Within WC, ordered In₀.₅Ga₀.₅As₀.₇₅P₀.₂₅ (space group C2) (remark: doubtful: it includes the strain energy of another functional's geometry) is found to have a mixing energy relative to InGaP₂ and InGaAs₂ in the I-42d structure of 3.101 meV per atom.

InGaAsP (space group Cc) was studied in LDA, where its mixing energy relative to InGaP₂ and InGaAs₂ in the I-42d structure equals 2.572 meV per atom.

Within WC, ordered In₀.₅Ga₀.₅As₀.₂₅P₀.₇₅ (space group C2) (remark: doubtful: it includes the strain energy of another functional's geometry) is found to have a mixing energy relative to InGaP₂ and InGaAs₂ in the I-42d structure of 3.415 meV per atom.